At the HSE level, In5GaPSbAs4 [Cm] (remark: doubtful: it includes the strain energy of another functional's geometry) shows an energy of mixing from In5GaPSb5 and In5GaPAs5 in the Cm structure of 17.59 meV/atom.